DFT results

KMnTe2 (space group I-4m2)
functional: DFT-r2SCAN
volume: 34 Å³ per atom